At the r2SCAN+rVV10 level, Br3LiMg (C2/m, monoclinic) shows a m_e* of 0.34 m_0.